Formula  Space group  Method  Result
PbHgZrS4  I-4  HSE06  computed smallest valence-to-conduction band separation at the same k-point 1.96 eV; crystallographic density D$_x$ 5.59 g/cm^3; energy above the lowest-energy combination of other phases 202 meV atom⁻¹
CaLa2GeCl4  R-3m  derived from G0W0 from r²SCAN  computed G₀W₀ gap 1.18 eV